DFT results

Calculations on the (001) surface of FeB-type TiSi (Pnma) (9.9 Å film) with MACE-MPA-0 (machine-learned potential) yield an E$_{surf}$ of 2.36 J m⁻². With r2SCAN, we obtain for the Vac$_{Si}^{0}$ defect in MgZnSiO$_4$ (Imma, #74) (28-atom cell) an average nearest-neighbor outward relaxation at the defect site of 0.313 Å and a maximum host-atom displacement of 0.349 Å.